First-principles data

crystal  case  functional  remark  result
Mo(110) with adsorbed H2Se and no other surface species or termination layer  0.89 intact molecules per nm²  RPBE  the same calculation in r2SCAN+rVV10 missed its lab check; at best metastable, as a reacted form is lower in r2SCAN+rVV10  electronic adsorption energy ΔE_ads, exothermic negative -0.51 eV
N2O on the clean, siloxane-closed (0001) surface of α-quartz SiO2  0.70 intact molecules per nm²  r²SCAN+rVV10  not checked against measurements  electronic adsorption energy ΔE_ads, exothermic negative -0.22 eV
COS on OH/H-terminated Si(100)-(2×1), one of each per dimer, with the OH groups all on one side of the dimer row  0.85 intact molecules per nm²  rev-vdW-DF2//r²SCAN+rVV10  not checked against measurements; at best metastable, as a reacted form is lower in r2SCAN+rVV10  electronic adsorption energy ΔE_ads, exothermic negative -0.23 eV
PH3 on chlorine-terminated monoclinic HfO2(-111) with terminal and bridging Cl densities of 2.3 and 6.9 per nm²  0.76 intact molecules per nm²  r²SCAN+rVV10  not checked against measurements  electronic adsorption energy ΔE_ads, exothermic negative -0.23 eV
PEt3 adsorbed on hydroxylated α-Al2O3(0001), with 15.3 bridging OH per nm²  0.73 intact molecules per nm²  ωB97M-V//r²SCAN+rVV10  not checked against measurements  electronic adsorption energy ΔE_ads, exothermic negative -0.81 eV
F adatom on Ru(0001) precovered with 7.9 O atoms per nm²  1.02 nm² of surface per periodic cell  optB88-vdW//rev-vdW-DF2  the same calculation in rev-vdW-DF2 missed its lab check on clean surfaces  adsorbate binding energy (negative = attractive) -3.77 eV; change in adsorbate binding energy from the clean surface (positive = weakened, negative = strengthened) 0.48 eV
SiH3Cl adsorbed on the (010) surface of NiSi with mixed Ni/Si termination (lattice parameters b < a < c)  -  rev-vdW-DF2  this method missed its lab check; some starts fell apart, so it may be short-lived  adsorbate binding energy (negative = attractive) -0.96 eV; energy of formation from SiH4(g), HCl(g) and H2(g) -1.71 eV
SiMe3(NHSiMe3) adsorbed on hydroxylated anatase TiO2(001), with 4.7 terminal OH per nm²  0.78 intact molecules per nm²  ωB97M-V//r²SCAN+rVV10  not checked against measurements; the real surface's reconstruction is left out  electronic adsorption energy ΔE_ads, exothermic negative -0.95 eV